Calculated properties

[TASK] interface-adjacent O vacancy for o-Hf0.5Zr0.5O2(100) on a-SiO2, depth into orthorhombic Hf0.5Zr0.5O2 from interface 2: 1.8 Å (remark: one site in one model; shallow levels aren't counted): preferred charge state with EF at the top of the valence band of orthorhombic Hf0.5Zr0.5O2 = 2 e, favoured charge state with the Fermi level at the conduction band edge of orthorhombic Hf0.5Zr0.5O2 = -2 e